| Formula | Space group | System | Method | ⁶⁹Ga quadrupolar coupling constant CQ [MHz] | Atomic spin population (Voronoi partitioning) [electrons] |
|---|---|---|---|---|---|
| wurtzite GaN | P63mc | pair made of a Ge-for-Ga substitution and a vacant Ga site (Ge_Ga–Vac_Ga), charge -1, spin 1/2, about Cs symmetry, nucleus: Ga with 4 N at 1.92 to 1.97 Å, 1.92 Å from the atom with the most spin | PBEsol on HSE06 geometries | 13.0 | 0.000 |